Crystal  Space group  System  Theory  Remark  Result
Sr2AgCuSe4 (strontium silver copper selenide)  C2/m  -  DFT (r2SCAN)  without LO-TO splitting  highest phonon wavenumber at q = 0 (without LO–TO splitting) 229 cm^-1
HgTlBiSnBr4  Cm  -  SG4  doubtful: it relaxed to a cell whose proportions differ from the given one's by over 8%  calculated energy gap 0.69 eV
Hg3SSe2  Imm2  -  DFT (r2SCAN)  -  cell volume per atom 28.3 Å³ per atom
PbGeSi6  Cm  -  HISS  -  cell volume per atom 22.1 Å³ per atom
HfSn2Se6 (hafnium tin selenide)  R-3  -  BEEF-vdW  -  calculated direct gap E_g,dir 0.503 eV
intermetallic Ba3Sr  I4/mmm  -  hybrid DFT (HSE06)  -  E_f 0.01 eV per atom
In2Zn2Ag2TeSe5  P1  -  DFT-PBEsol  -  compression modulus 54 GPa
PbGe3Si  Imm2  keeping the SnGe3Si lattice  DFT (r2SCAN)  without LO-TO splitting  highest phonon wavenumber at q = 0 (without LO–TO splitting) 447 cm^-1